DFT results

| compound | space group | system | theory | remark | result |
|---|---|---|---|---|---|
| Ga7AlAs8 | F-43m | Gd on Ga's site, an ordered alloy, on the 24g site with 4 As neighbours at a mean 2.46 Å, with the pure elements as reservoirs | rev-vdW-DF2 with HSE06 band edges | the guest's 4f shell is frozen; not checked against measurements | E_form (EF at midgap) 0.08 eV; stable charge state q at midgap EF 0.00 e |
| Ge(110), with one H on each top Ge atom | - | etch step (*Ge)(*GeH)2GeH + N2O(g) → (*Ge)(*GeH)GeH-O-*GeH + N2(g) (N2O inserting O into the Ge-Ge chain bond), 1.36 nm² cell | HSE06-D3(BJ)//r2SCAN+rVV10 | its k-points omit Γ, so the gap may be too wide | calculated energy gap Eg of the thin slab with its surface states prior to the reaction 2.47 eV; E_HOMO (slab, before reaction, vs. vacuum) -5.14 eV; position of the slab's lowest empty level prior to reaction, with the vacuum level set to zero -2.67 eV; calculated electronic band gap of the thin slab model at the end of the step, including surface states, with any evolved gas removed 2.44 eV; E_HOMO of the reacted slab (E_vac = 0, any gas product removed) -5.32 eV; E_LUMO of the reacted slab (E_vac = 0, any gas product removed) -2.87 eV |
| TaI5* → TaI4* + I* step on Al3Ta(110) with Al termination and 5.7 I per nm² preadsorbed | - | in-plane cell area 1.4 nm² | harmonic transition-state theory on rev-vdW-DF2 | this method missed its lab check on clean surfaces' barriers; the layer rearranges into a higher form than its reference, and a lower one may exist; any barrier to entering the layer is left out; no saddle was found on the path; may be too fast, as any rise to the separated fragments isn't counted | log10 of the reactive sticking coefficient at 300 °C, neglecting site blocking by the layer -3.7 |
| the reaction AlH(CH3)2* → Al(CH3)2* + H* on Al-terminated θ-CuAl2(001) precovered with 2.2 hfac per nm² | - | 1.83 nm² cell, hfac: hexafluoroacetylacetonate | r2SCAN+rVV10//rev-vdW-DF2 | the same calculation in rev-vdW-DF2 missed its lab check on clean surfaces' barriers; the layer has a lower arrangement that the search missed; counts from the reactant's rearranged layer; the search may have missed a lower arrangement of the layer | Ea,app (from the gas-phase reactant) -1.16 eV |